## YZn4Ga2 (space group Cmmm), (110) surface, 3.9 Å film
LDA results
remark: doubtful: it includes the strain energy of another functional's geometry
surface energy: 1.61 J/m2

## CoNi2Au3Sn6 (space group C2/m), (100) surface plane, 6.3 Å thick film
PBEsol results
surface energy: 1.24 J/m2

## Pd5Ag (space group P4/mmm), (110) surface, 11.7 Å film
LDA results
remark: doubtful: it includes the strain energy of another functional's geometry
surface energy: 1.97 J/m2

## Nb2WTiO8 (space group Cmmm), (010) surface plane, 6.9 Å thick film
r2SCAN+rVV10 results
surface energy: 1.29 J/m2

## Zr4VCN4 (space group I4mm), (110) surface, 6.8 Å film
HSE06 results
remark: doubtful: it includes the strain energy of another functional's geometry
surface energy: 1.55 J/m2

## TaNb11 (space group Immm), (001) surface plane, 14.8 Å thick film
vdW-DF2 results
remark: doubtful: it includes the strain energy of another functional's geometry
surface energy: 2.06 J/m2

## Mg3BN3 (space group P4/mmm), (110) surface, 6.5 Å film
r²SCAN results
surface energy: 0.83 J/m2

## Cd4SnSe5 (space group I4/mmm), (001) surface plane, 14.2 Å thick film
PET-OMat-S (machine-learned potential) results
surface energy: 0.22 J/m2

## KHS (potassium hydrosulfide) (space group Cmcm), (100) surface plane, 9.3 Å thick film
SevenNet-l3i5 (machine-learned potential) results
surface energy: 0.15 J/m2

## D1a MoNi4, (100) surface plane, 5.7 Å thick film
HSE06 results
remark: doubtful: it includes the strain energy of another functional's geometry
surface energy: 3.11 J/m2

## BaScAu (space group P4/nmm), (100) surface plane, 9.6 Å thick film
MACE-MPA-0 (machine-learned potential) results
surface energy: 0.55 J/m2

## Pt2Ag3 (space group P4_2/m), (110) surface plane, 8.9 Å thick film
HSE06 results
remark: doubtful: it includes the strain energy of another functional's geometry
surface energy: 1.49 J/m2

## Ca2LaBiO6 (space group R-3), (11-20) surface plane, 12.0 Å thick film
PBEsol results
surface energy: 0.91 J/m2

## Fe4Co (space group P-3m1), (10-10) surface, 8.4 Å film
MEAM (force field) results
surface energy: 2.14 J/m2

## Cr4AuGaC2 (space group P-6m2), (11-20) surface, 4.3 Å film
r²SCAN results
remark: doubtful
surface energy: 1.84 J/m2

## CaMg2Ir (space group Cmcm), (010) surface plane, 10.2 Å thick film
r2SCAN+SOC results
remark: doubtful: it includes the strain energy of another functional's geometry
surface energy: 0.68 J/m2